DFT results

## o-HfO2 in Pca21, complex formed by Sr substituting for Hf and a vacant O site, in its lowest form at each charge
HSE06 results
remark: the supercell may bias an open shell's anisotropy; not checked against measurements
slope of the formation energy with tensile biaxial strain in the (001) plane (charge -1, Fermi level at the valence band top): -148 meV/%
slope of the formation energy with tensile strain under uniaxial stress along [100] (charge -1, Fermi level at the valence band top): -34 meV/%